Eu2FeH6 (Fm-3m) | Boltzmann equation in r2SCAN | off-diagonal fraction κ_OD/κ_L at 300 K (BTE, r2SCAN) 1.00 % | max-to-min anisotropy ratio of the phonon thermal conductivity at 300 K from r²SCAN BTE calculations 1.00 | mean phonon Γ/ω (r2SCAN, 300 K) 2.3 %
ordered Cd0.5Zn0.5O (Pmc21) | HSE06 hybrid DFT | calculated minimum vertical gap between the valence and conduction bands 1.60 eV
rubidium silver vanadium selenide (Rb2AgVSe4) (Ibam) | r2SCAN+rVV10 | ΔH_f -0.97 eV per atom
iridium gallium silicide (Ir4Ga8Si) (Cmce) | r2SCAN meta-GGA | bulk modulus 173 GPa
MgRh3Al2 intermetallic (P4/mmm) | r2SCAN meta-GGA | ΔH_f -1.00 eV per atom
KNaLiAs (R3m), temperature: 300 | HSE06 hybrid DFT | lattice contribution to the thermal conductivity at 300 K, maximum over all directions (Boltzmann transport, HSE06) 1.68 W/m·K | directionally averaged lattice thermal conductivity κ_L of the isotopically pure crystal at 300 K from the HSE06 phonon BTE 1.38 W/m·K | fractional four-phonon scattering rate Γ_4/Γ_tot of heat-carrying phonons at 300 K from the HSE06 Boltzmann transport equation (BTE) 16.3 % | phonon MFP at 50% of cumulative κ_L at 300 K from the HSE06 Boltzmann transport equation 21.3 nm | lattice thermal conductivity κ_a at 300 K (Boltzmann transport, HSE06 hybrid functional) 1.68 W/m·K | lattice thermal conductivity along the b axis at 300 K from the Boltzmann transport equation with HSE06 1.68 W/m·K
Mg2Hf2PdCdB6 (P3m1) | r2SCAN meta-GGA | electrical resistivity at 300 K 18.8 μΩ·cm
cubic antiperovskite Ni3ZnN, spin-orbit: if heavy | r2SCAN with the coupling to phonons | linear specific heat coefficient γ_el (r2SCAN, incl. any SOC correction) 10.67 mJ/(mol K²)